Calculated properties

Boltzmann equation in PET-MAD, on a structure that the potential relaxed and DFT didn't run on MgCdSb2 in P21/c, temperature: 300 finished: fractional contribution of the wave-like channel to κ_ph at T = 300 K from the BTE using a machine-learning potential (MLP) = 9.00 %, relative weight of the four-phonon channel in the scattering of phonons that carry heat, from MLIP-based Boltzmann transport at 300 K = 13.0 %, MFP below which phonons contribute 50% of κ_lat at 300 K (ML potential, BTE) = 57.9 nm, BTE-calculated a-axis lattice thermal conductivity κ_L at T = 300 K using a machine learning potential (MLP) = 1.40 W m-1 K-1, lattice thermal conductivity along the b axis at 300 K from the Boltzmann transport equation with a machine-learning potential = 1.11 W m-1 K-1, lattice thermal conductivity along the c axis at 300 K (BTE, MLIP) = 1.30 W m-1 K-1
r²SCAN run on orthorhombic KScVO₄F in No. 33 finished: G = 32 GPa, E-modulus = 78 GPa
r²SCAN run on hexagonal Sc₃P₂S in No. 194, spin-orbit: if heavy finished: 300 K resistivity of 8-nm-wide square nanowires from r2SCAN, corrected for spin-orbit interaction where applicable = 26.4 μΩ cm
isotropic Eliashberg theory in r2SCAN run on rhombohedral Pd₅BH₄ in No. 166 finished: T_c (iso. Eliashberg, r2SCAN) = 1.2 K
r²SCAN run on monoclinic AcTaO₄ in No. 14 finished: E_f = -3.53 eV per atom
r²SCAN run on hexagonal ZrTa₃NbN₆(112̄0) slab in No. 182 finished: surface energy σ = 2.37 J m⁻²
r²SCAN run on tetragonal ScSbO₄ in No. 109 finished: fully quasi-harmonic mean linear thermal expansivity at T = 300 K computed with r2SCAN = 3.8 ×10⁻⁶ K⁻¹, fraction of the positive contribution to thermal expansion canceled by modes with negative Grüneisen parameters at 300 K (r2SCAN) = 15 %, r2SCAN lattice thermal conductivity to linear CTE ratio κ_L/α at 300 K = 5.22 MW/m
r2SCAN+rVV10 run on orthorhombic Ti₃Ru₃AsP₂ in No. 62 finished: D_calc = 7.68 g/cc, decomposition energy (negative if stable) = 13 meV atom⁻¹, cohesive energy of the solid = 6.01 eV per atom, density of states at the Fermi energy = 0.72 per eV per atom
r²SCAN run on hexagonal GaP in No. 194 finished: bulk modulus = 97 GPa [experimental value: GaP (cubic, F-43m): bulk modulus = 89 GPa]
HSE06 run on tetragonal TcAlSi in No. 129 finished: minimum vertical separation between the two lowest conduction bands near the CBM (HSE06, up to 5 eV) = 1.45 eV
r²SCAN run on hexagonal W₂PN(202̄3) slab in No. 187 finished: surface energy σ = 1.67 J m⁻²
r2SCAN+rVV10 run on tetragonal Zn₄TeS₃ in No. 121 finished: bulk modulus = 72 GPa
r2SCAN+rVV10 run on orthorhombic CdGaAsS in No. 29 finished: E_f = -0.59 eV per atom
r²SCAN run on Na3Al2V3O12 in Ia-3d finished: magnetic moment per atom = 0.00 μB/atom
HSE06 run on triclinic La₈LuSc₅Al₂O₂₄ in No. 2 finished: bandgap calculated with spin–orbit coupling (SOC) = 6.03 eV
isotropic Eliashberg theory in r2SCAN run on hexagonal ThHg₂ in No. 194 finished: T_c (iso. Eliashberg, r2SCAN) = 0.0 K